* Mo2CSi (Pmm2, No. 25): HSE12+SOC calculated energy band gap 0.00 eV
* rubidium scandium bromide (Rb3ScBr6) (R-3, No. 148): PBEsol average volume per atom 37.6 Å3/atom
* Al2PBi (I-42d, No. 122): r²SCAN+D3(BJ) harmonic mean of the directional hole effective masses 0.258 m_e
* Sr2Cu2In (Immm): PBEsol (remark: without LO-TO splitting) ω_max(Γ) 140 cm^-1